Simulation summary

Calculations on the (100) surface of CoCr2Se4 (C2/m) (ending in Cr over Se, from the bulk band edges) with DFT-r2SCAN yield an ionization potential of 6.39 eV.
Calculations on Ta vacancy in TaOI2 (C2/m) (in equilibrium with the phases into which the crystal would decompose) with r2SCAN+rVV10 with HSE06 band edges (remark: further charges may be stable) yield a midgap formation energy of 4.60 eV.
With DFT-r2SCAN, we obtain for the N-Ga pair (N_O–Ga_Mg) in magnesia a (2+/+) level relative to the valence band maximum of -0.24 eV, a (+/0) level relative to the valence band maximum of 0.90 eV and a (0/2-) level relative to the valence band maximum of 5.57 eV.
Calculations on the (010) surface of LiLa2IrO6 (P21/c) (ending in O over O, from the bulk band edges) with DFT-HSE06 yield an electron affinity χ of 4.53 eV.
Calculations on a substitutional F impurity at the S site (F_S) in HP2-silicon(IV) sulfide (site 4e at 0.41 0.14 0.58) with r2SCAN with HSE06 band edges yield a no. of unpaired e⁻ (charge +1) of 0.00, a no. of unpaired e⁻ (charge 0) of 1 and a no. of unpaired e⁻ (charge -1) of 0.00.
With DFT-HSE06, we obtain for Se on the W site (Se_W) in 2H-tungsten(IV) selenide a (0/-) level relative to the valence band maximum of 0.89 eV and a (0/-) level's depth below the conduction band minimum of 0.63 eV.
With DFT-r2SCAN, we obtain for a monovacancy (V_Ge) in germanium (remark: at or just beyond a band edge in HSE06) a (+/0) level relative to the valence band maximum of -0.18 eV.
Calculations on O on Se's site in Hg2P2Se6 (C2/c) (site 8f at 0.21 0.11 0.16) with r2SCAN+rVV10 with HSE06 band edges yield a (0/2-) level relative to the valence band maximum of 1.73 eV and a (0/2-) level's depth below the conduction band minimum of 0.16 eV.
With r2SCAN with HSE06 band edges, we obtain for a substitutional In impurity at the Cd site (In_Cd) in AgCd2AlS4 (I-42m, no. 121) (in the growth that favours it most) (remark: further charges may be stable) a midgap formation energy of -0.01 eV.
With r2SCAN with HSE06 band edges, we obtain for the H interstitial (H_i) in α-aluminium oxide a (+/-) level relative to the valence band maximum of 5.51 eV and a (+/-) level's depth below the conduction band minimum of 2.59 eV.
Calculations on an ErFe2Si2(101) slab (I4/mmm, no. 139) (a half layer of Er termination above Fe) with DFT-r2SCAN yield a specific surface energy of 2.04 J/m2.
Calculations on a tin(II) sulfate(001) slab (Pnma, no. 62) (O termination above O and S) with r2SCAN+rVV10 yield a change in distance of the outermost O atoms from the slab midplane on relaxation of 0.04 angstrom.
With DFT-r2SCAN, we obtain for a neutral Al vacancy in AlMo4S8 (F-43m) (Al-rich) a formation energy of 4.28 eV.
Calculations on Al on Zn's site in wurtzite-stannite Cu2ZnGeS4 (Pmn21) with DD-RSH-CAM (remark: further charges may be stable) yield a (+/-) level relative to the valence band maximum of 2.12 eV and a (+/-) level's depth below the conduction band minimum of 0.20 eV.
Calculations on the Zn-O pair (Zn_Ga–O_N) in gallium(III) nitride with DFT-HSE06 (remark: shallow levels aren't counted) yield an only stable defect charge of 0 e.
Calculations on the H-N pair (H_i–N_O) in monoclinic hafnium dioxide with DFT-HSE06 yield a binding energy of the complex (Fermi energy at mid-gap, energy released on pairing) of 0.93 eV, a binding energy of the complex (Fermi energy at the conduction band edge, energy released on pairing) of -0.11 eV and a binding energy of the complex (neutral defects, energy released on pairing) of 4.79 eV.